DFT results

[HSE06 ΔSCF on r2SCAN+rVV10 geometries] hydroxyl-covered (0001) face of alpha-Al2O3 bearing 15.3 bridged OH groups per square nanometre, C atom (in C8H10O2Ru; bonded to 2 H, C and Ru; one of 2 alike) of the adsorbed product of the step Ru(dmbd)(CO)3 → Ru(dmbd)(CO)2* + CO (dmbd = 2,3-dimethylbutadiene), coverage 0.73 per nm² (remark: its lab check passed, but had no case like this; the product may have lower forms): BE(C 1s) relative to E_vac of the surface prior to adsorption (single-line experimental calibration) = 288.42 eV
[HSE06 on r2SCAN geometries] amorphous InGaZnO4, In atom (neighbours O at 2.04, 2.11, 2.16, 2.24 and 2.26 Å; H at 2.13 Å; nearest metal Zn at 3.04 Å; 2.13 Å from the defect) at an O vacancy holding two H (charge +1; as two H on metals; the missing O was bonded to 3 In and 1 Zn; nearest metals Zn at 1.7 Å, In at 2.3 Å, In at 2.3 Å, In at 2.5 Å and Zn at 3.0 Å) (remark: a learned potential made the glass; the structure isn't a minimum in HSE06; this form is never the stable one in HSE06): integrated s spin density within the atom's PAW sphere = 0.001 electrons, atomic p spin population (PAW sphere) = 0.007 electrons, nd↑ − nd↓ in the atom's PAW sphere = 0.011 electrons
[RPBE//rev-vdW-DF2] the reaction 1/3 Ru3(CO)12(g) + 4 N2O(g) → Ru(s) + 4 CO2(g) + 4 N2(g) (remark: this method missed its lab check, putting depositions too far uphill): electronic energy change of the reaction, ΔE = -11.07 eV, reaction free energy at 200 °C with each gas at 1 bar = -13.53 eV, reaction free energy at 300 °C with each gas at 1 bar = -14.01 eV, reaction free energy at 400 °C with each gas at 1 bar = -14.49 eV
[HSE06 hybrid DFT] diamond cubic Si [Fd-3m], W on Si's site, in its lowest form at each charge (remark: a charge isn't stable at this strain): change in defect formation energy at -2% biaxial strain in the (001) plane, most favorable orientation, charge state -1, Fermi level at the VBM = -101 meV, change in defect formation energy at +2% biaxial strain in the (001) plane, most favorable orientation, charge state -1, Fermi level at the VBM = -311 meV
[HSE06 ΔSCF on r2SCAN+rVV10 geometries] α-cristobalite SiO2 (101) with silanol number αOH = 4.9 nm⁻² (single silanols), O atom (in C7H5O2Ru; bonded to C; one of 2 alike) of the adsorbed product of the step O-H* + RuCpEt(CO)2 → O-Ru(C5H5)(CO)2* + C2H6, coverage 0.61 per nm² (remark: not checked against measurements; the product may have lower forms): core-level O 1s binding-energy shift (relative to O bonded to C in gaseous RuCpEt(CO)2) = 0.83 eV
[RPBE] hafnium oxide [P21/c], baddeleyite structure, axes a < b < c, β = 100°, in shear on (011) along [100], other stresses relaxed (remark: not checked against measurements; the functionals may not fail in the same way): shear strain (engineering) at peak stress = 8.8 %